First-principles data

## O diffusion along the Σ11 (113)[1-10] symmetric tilt grain boundary in bcc Mo
r2SCAN results
remark: this method missed its lab check
migration barrier of the interstitial O (along [1-10]): 0.66 eV
migration barrier of the interstitial O (along [33-2]): 2.78 eV